DFT results

crystal; symmetry; system; theory; result
ordered SrGaAlTe0.5S3.5; Cm, No. 8; -; DFT-r2SCAN; "mean separation ⟨d⟩ between tellurium and its 2 closest neighbors 2.589 Å; mean separation ⟨d⟩ between sulfur and its 2 closest neighbors 2.284 Å"
RhCu2Ga; P4/mmm; +3% uniaxial strain along [110]; DFT-r2SCAN; "density of states N(E) averaged over approximately EF ± 0.2 eV 0.232 states/eV per atom; average band velocity magnitude at EF 6.650 10⁵ m/s; energy relative to the unstrained structure 8.132 meV/atom; stress along the uniaxial loading direction (positive for tension) 6.421 GPa"